Computed values

Mg4ZnSe5 (I-4m2) / PET-OMat-S (machine-learned potential) / bulk elastic modulus: 46 GPa
AgZnPS2O2 (C2) / SevenNet-l3i5 (machine-learned potential) / bulk elastic modulus: 32 GPa